Simulation summary

Crystal; Symmetry; Method; Result
apatite-type Pb5(PO4)3I; -; r²SCAN; "mean atoms-in-molecules (AIM) basin volume for Pb 21.7 Å^3; mean atoms-in-molecules (AIM) basin volume for P 2.9 Å^3; mean atoms-in-molecules (AIM) basin volume for O 15.4 Å^3; mean atoms-in-molecules (AIM) basin volume for I 36.0 Å^3"
cubic Fr2LiLuCl6; Fm-3m; r2SCAN+rVV10; "mean atoms-in-molecules (AIM) basin volume for Fr 38.9 Å^3; mean atoms-in-molecules (AIM) basin volume for Li 3.9 Å^3; mean atoms-in-molecules (AIM) basin volume for Lu 13.1 Å^3; mean atoms-in-molecules (AIM) basin volume for Cl 31.0 Å^3"
tetragonal FeNiPt2; I4/mmm; r²SCAN; "mean atoms-in-molecules (AIM) basin volume for Fe 9.6 Å^3; mean atoms-in-molecules (AIM) basin volume for Ni 10.3 Å^3; mean atoms-in-molecules (AIM) basin volume for Pt 17.1 Å^3"
triclinic C13H15FO2; P-1; r2SCAN+rVV10; "mean atoms-in-molecules (AIM) basin volume for C 8.6 Å^3; mean atoms-in-molecules (AIM) basin volume for H 6.7 Å^3; mean atoms-in-molecules (AIM) basin volume for O 14.4 Å^3; mean atoms-in-molecules (AIM) basin volume for F 16.4 Å^3"
C10H8Br2Cl2CuN2; P21/c; r2SCAN+rVV10; "mean atoms-in-molecules (AIM) basin volume for N 12.2 Å^3; mean atoms-in-molecules (AIM) basin volume for H 5.9 Å^3; mean atoms-in-molecules (AIM) basin volume for Cu 11.6 Å^3; mean atoms-in-molecules (AIM) basin volume for C 10.3 Å^3; mean atoms-in-molecules (AIM) basin volume for Br 34.6 Å^3; mean atoms-in-molecules (AIM) basin volume for Cl 32.0 Å^3"
tetragonal Y2MgPd5Zn2; P4/mbm; r²SCAN; "mean atoms-in-molecules (AIM) basin volume for Y 15.1 Å^3; mean atoms-in-molecules (AIM) basin volume for Mg 6.2 Å^3; mean atoms-in-molecules (AIM) basin volume for Pd 22.7 Å^3; mean atoms-in-molecules (AIM) basin volume for Zn 12.8 Å^3"
orthorhombic SmNiGe3; Cmmm; r²SCAN; "mean atoms-in-molecules (AIM) basin volume for Sm 18.4 Å^3; mean atoms-in-molecules (AIM) basin volume for Ni 14.0 Å^3; mean atoms-in-molecules (AIM) basin volume for Ge 19.7 Å^3"
monoclinic Na2Co(NO3)4; P2_1/c; r2SCAN+U; "mean atoms-in-molecules (AIM) basin volume for Na 8.8 Å^3; mean atoms-in-molecules (AIM) basin volume for Co 10.0 Å^3; mean atoms-in-molecules (AIM) basin volume for N 5.8 Å^3; mean atoms-in-molecules (AIM) basin volume for O 15.4 Å^3"
rhombohedral MgSn4Te5; R-3m; r2SCAN+rVV10; "mean atoms-in-molecules (AIM) basin volume for Mg 7.4 Å^3; mean atoms-in-molecules (AIM) basin volume for Sn 25.5 Å^3; mean atoms-in-molecules (AIM) basin volume for Te 39.5 Å^3"
Nb2VTe4Se2; P3m1; r2SCAN+rVV10; "mean atoms-in-molecules (AIM) basin volume for Nb 15.6 Å^3; mean atoms-in-molecules (AIM) basin volume for V 10.9 Å^3; mean atoms-in-molecules (AIM) basin volume for Te 32.7 Å^3; mean atoms-in-molecules (AIM) basin volume for Se 30.0 Å^3"
orthorhombic La2AgSi3; Imm2; r²SCAN; "mean atoms-in-molecules (AIM) basin volume for La 22.6 Å^3; mean atoms-in-molecules (AIM) basin volume for Ag 23.4 Å^3; mean atoms-in-molecules (AIM) basin volume for Si 22.2 Å^3"
triclinic Zn2Cr5(PO4)6; P-1; r2SCAN+U; "mean atoms-in-molecules (AIM) basin volume for Zn 10.1 Å^3; mean atoms-in-molecules (AIM) basin volume for Cr 8.3 Å^3; mean atoms-in-molecules (AIM) basin volume for P 2.7 Å^3; mean atoms-in-molecules (AIM) basin volume for O 13.4 Å^3"
triclinic C6H4FeN3O4S; P-1; r2SCAN+rVV10; "mean atoms-in-molecules (AIM) basin volume for Fe 11.1 Å^3; mean atoms-in-molecules (AIM) basin volume for C 10.6 Å^3; mean atoms-in-molecules (AIM) basin volume for O 16.4 Å^3; mean atoms-in-molecules (AIM) basin volume for N 10.5 Å^3; mean atoms-in-molecules (AIM) basin volume for H 6.1 Å^3; mean atoms-in-molecules (AIM) basin volume for S 24.7 Å^3"
triclinic Ag2Sb2S5; P-1; r²SCAN; "mean atoms-in-molecules (AIM) basin volume for Ag 22.0 Å^3; mean atoms-in-molecules (AIM) basin volume for Sb 22.5 Å^3; mean atoms-in-molecules (AIM) basin volume for S 26.2 Å^3"
rhombohedral CsTl2AcBr6; R3; r2SCAN+rVV10; "mean atoms-in-molecules (AIM) basin volume for Cs 39.5 Å^3; mean atoms-in-molecules (AIM) basin volume for Tl 33.8 Å^3; mean atoms-in-molecules (AIM) basin volume for Ac 26.3 Å^3; mean atoms-in-molecules (AIM) basin volume for Br 43.9 Å^3"
Mg15Co; P-6m2; r²SCAN; "mean atoms-in-molecules (AIM) basin volume for Mg 14.9 Å^3; mean atoms-in-molecules (AIM) basin volume for Co 60.5 Å^3"